Computed values

[r²SCAN with the coupling to phonons] NbBeSi (space group P63/mmc, No. 194), spin-orbit: if heavy: electronic heat capacity coefficient calculated with r2SCAN, after any correction for spin-orbit interaction = 3.15 mJ/(mol K²)